First-principles data

Formula; Space group; Case; Theory; Remark; Result
GdP; No. 225; (110) face, 10.0 Å film; PBEsol; -; "mean NN distance 2.775 Å; height difference between the highest and lowest nuclei in the film 8.030 Å; smallest interatomic separation 2.717 Å"
Ag5Ba2BiS6; No. 12; point defect P_S (next to 1 Ag, 3 Ba and 2 Bi), 1 in 18; GAM; doubtful: it includes the strain energy of another functional's geometry; ΔE_sub 2.19 eV
Al2BaPt; No. 160; (11-20) face, 10.9 Å film; PBEsol; -; surface formation energy 0.94 J/m^2
Pb5SSe2Te2; C2/m; neutral Te vacancy, 30-atom cell; HISS+SOC; -; "calculated largest Eg near the Fermi energy 0.327 eV; calculated HOMO-LUMO gap 0.267 eV"
Ca4Sn2Zn; No. 166; point defect H_i^{×}, 28-atom cell, from the pure elements; LDA; doubtful: it includes the strain energy of another functional's geometry; E_form 0.19 eV
La3N2S; No. 164; (11-20) face, 7.6 Å film; optB88-vdW; -; WF 2.67 eV
MgTe3Zn2; No. 119; (100) face, 6.5 Å film; r²SCAN; -; valence band maximum below the vacuum level 5.56 eV
B2MnO6Sr; No. 148; point defect S_O, 1 in 24; HSE06; -; "calculated largest Eg near the Fermi energy 2.743 eV; calculated HOMO-LUMO gap 2.743 eV; total magnetization of the cell 12 Bohr magnetons; max. atomic spin moment ms 2.819 Bohr magnetons"
La3PSe2; No. 12; (010) face, 6.4 Å film; PBEsol; -; DOS near EF (about ±0.2 eV) 0.396 states/eV per atom
CCrMn2; No. 63; point defect V_Mn^{×}, 24-atom cell; vdW-DF-C09; -; DOS near EF (about ±0.4 eV) 0.981 states/eV per atom
Sn2S3Se; Cm; sheet, 2 layers; PBEsol+D3; doubtful; valence band maximum below the vacuum level 6.40 eV
CaLa2Ni4Ga2; C2/m; -; PBEsol; -; formation energy per atom -0.46 eV atom⁻¹